DFT results

Crystal; System; Method; Remark; ¹⁷O a_iso [MHz]; ¹⁷O HFC tensor principal value of least magnitude [MHz]; Oxygen-17 principal hyperfine parameter A of intermediate magnitude [MHz]; ¹⁷O HFC tensor principal value of greatest magnitude [MHz]
a-InGaZnO4 at a low density of 4.75 g/cm³; "O atom (neighbours Zn at 1.89 Å (which has 4 O), In at 2.06 Å (5 O), In at 2.11 Å (5 O); H at 2.29 Å; 2.29 Å from the defect) at interstitial H (charge 0; as H on metal; nearest metals In at 2.3 Å, In at 2.5 Å, In at 2.6 Å, Ga at 2.7 Å and In at 2.8 Å)"; DFT-r2SCAN; "a learned potential made the glass; the structure isn't a minimum in HSE06; this form is never the stable one in HSE06"; -49.1; -33.3; -34.5; -79.5
amorphous indium-gallium oxide (1:1 In:Ga); "O atom (neighbours Ga at 1.89 Å (which has 5 O), In at 2.13 Å (5 O), In at 2.21 Å (6 O); 2.94 Å from the defect) at an O vacancy (charge +1; the missing O was bonded to 3 In and 1 Ga; nearest metals Ga at 1.8 Å, In at 2.3 Å, In at 2.6 Å, In at 2.7 Å and Ga at 3.6 Å)"; LAK on r2SCAN geometries; "not checked against measurements; a learned potential made the glass; this form is never the stable one in HSE06"; -56.7; -46.3; -47.0; -76.7
amorphous Ga-Zn oxide (Ga:Zn = 1:1); "O atom (neighbours Ga at 1.83 Å (which has 2 O), Ga at 1.86 Å (4 O), Ga at 1.93 Å (5 O); 2.95 Å from the defect) at an O vacancy holding one H (charge 0; as H on metal; the missing O was bonded to 2 Ga and 1 Zn; nearest metals Ga at 1.6 Å, Ga at 1.9 Å, Zn at 2.5 Å, Zn at 3.0 Å and Zn at 3.3 Å)"; HSE06 on r2SCAN geometries; "not checked against measurements; a learned potential made the glass; this form is never the stable one in HSE06"; -41.4; -27.6; -28.7; -67.9
amorphous In-Ga-Zn oxide (In:Ga:Zn = 1:1:2); "O atom (neighbours Ga at 1.89 Å (which has 4 O), Zn at 2.07 Å (5 O), In at 2.21 Å (6 O), In at 2.34 Å (4 O); 3.55 Å from the defect) at an O vacancy holding one H (charge 0; as H on metal; the missing O was bonded to 1 In and 3 Zn; nearest metals Zn at 1.7 Å, In at 1.9 Å, Zn at 2.1 Å, Zn at 2.6 Å and Zn at 3.5 Å)"; LAK on r2SCAN geometries; "not checked against measurements; a learned potential made the glass; it may ionize in a larger cell; this form is never the stable one in HSE06"; -82.0; -71.0; -71.0; -103
amorphous indium-gallium oxide (1:5 In:Ga); "O atom (neighbours Ga at 1.86 Å (which has 4 O), In at 2.12 Å (5 O), In at 2.28 Å (6 O), In at 2.56 Å (6 O); 2.75 Å from the defect) at an O vacancy (charge +1; the missing O was bonded to 2 In and 2 Ga; nearest metals Ga at 2.1 Å, In at 2.2 Å, In at 2.2 Å, Ga at 2.6 Å and Ga at 3.1 Å)"; LAK on r2SCAN geometries; "not checked against measurements; a learned potential made the glass; this form is never the stable one in HSE06"; -81.6; -73.7; -73.9; -97.1
amorphous mixed oxide of indium, gallium and zinc in the atomic proportions 1:3:6; "O atom (neighbours Ga at 1.85 Å (which has 4 O), Ga at 1.86 Å (3 O), Zn at 2.07 Å (5 O); 3.06 Å from the defect) at an O vacancy (charge +1; the missing O was bonded to 2 Ga and 1 Zn; nearest metals Ga at 1.1 Å, Ga at 2.1 Å, Zn at 2.4 Å, Zn at 3.1 Å and Zn at 3.6 Å)"; HSE06 on r2SCAN geometries; "not checked against measurements; a learned potential made the glass; this form is never the stable one in HSE06"; -34.4; -18.4; -18.8; -66.0
amorphous In-Ga oxide (In:Ga = 1:2); "O atom (neighbours Ga at 1.84 Å (which has 4 O), Ga at 1.93 Å (4 O), Ga at 1.95 Å (4 O); 2.48 Å from the defect) at an O vacancy (charge +1; the missing O was bonded to 1 In and 2 Ga; nearest metals In at 1.9 Å, Ga at 1.9 Å, Ga at 2.3 Å, Ga at 3.1 Å and Ga at 3.7 Å)"; LAK on r2SCAN geometries; "not checked against measurements; a learned potential made the glass; this form is never the stable one in HSE06"; -84.0; -75.0; -75.0; -101
amorphous mixed oxide of indium, gallium and zinc in the atomic proportions 3:1:2; "O atom (neighbours Ga at 1.91 Å (which has 4 O), Zn at 2.05 Å (4 O), Zn at 2.09 Å (4 O), In at 2.22 Å (4 O); 3.13 Å from the defect) at an O vacancy (charge +1; the missing O was bonded to 2 In and 1 Ga; nearest metals Ga at 1.7 Å, In at 2.1 Å, In at 2.4 Å, Ga at 3.4 Å and Zn at 3.5 Å)"; HSE06 on r2SCAN geometries; "not checked against measurements; a learned potential made the glass; this form is never the stable one in HSE06"; -53.9; -45.4; -45.7; -70.5
amorphous Ga-Zn oxide (Ga:Zn = 1:2); "O atom (neighbours Ga at 1.87 Å (which has 4 O), Zn at 1.98 Å (4 O), Zn at 2.03 Å (4 O), Zn at 2.15 Å (4 O); 2.49 Å from the defect) at interstitial H (charge 0; as H on metal; nearest metals Zn at 1.7 Å, Zn at 1.9 Å, Zn at 2.9 Å, Zn at 3.0 Å and Ga at 3.1 Å)"; HSE06 on r2SCAN geometries; "a learned potential made the glass; this form is never the stable one in HSE06"; -38.5; -20.0; -20.5; -75.0
amorphous indium-zinc oxide (2:1 In:Zn); "O atom (neighbours In at 2.10 Å (which has 4 O), In at 2.20 Å (6 O), In at 2.21 Å (5 O), In at 2.29 Å (6 O); 3.2 Å from the defect) at an O vacancy (charge +1; the missing O was bonded to 3 In; nearest metals In at 1.9 Å, In at 2.1 Å, In at 2.2 Å, Zn at 3.5 Å and Zn at 3.6 Å)"; LAK on r2SCAN geometries; "not checked against measurements; a learned potential made the glass; the structure isn't a minimum in HSE06; it may ionize in a larger cell; this form is never the stable one in HSE06"; -50.9; -41.6; -41.8; -69.2
amorphous Ga-Zn oxide (Ga:Zn = 2:1); "O atom (neighbours Ga at 1.85 Å (which has 3 O), Ga at 1.87 Å (4 O), Ga at 1.99 Å (5 O); 3.48 Å from the defect) at an O vacancy (charge +1; the missing O was bonded to 2 Ga and 1 Zn; nearest metals Ga at 1.8 Å, Zn at 2.4 Å, Ga at 3.0 Å, Ga at 3.1 Å and Ga at 3.2 Å)"; LAK on r2SCAN geometries; "not checked against measurements; a learned potential made the glass; this form is never the stable one in HSE06"; -59.0; -48.4; -49.0; -79.5
amorphous In-Ga-Zn oxide (In:Ga:Zn = 2:3:1); "O atom (neighbours Zn at 1.98 Å (which has 4 O), In at 2.01 Å (3 O), In at 2.11 Å (5 O); 3.01 Å from the defect) at an O vacancy (charge +1; the missing O was bonded to 3 In; nearest metals In at 1.7 Å, In at 2.2 Å, In at 2.3 Å, Ga at 3.1 Å and Zn at 3.4 Å)"; LAK on r2SCAN geometries; "not checked against measurements; a learned potential made the glass; this form is never the stable one in HSE06"; -42.0; -33.8; -34.0; -58.2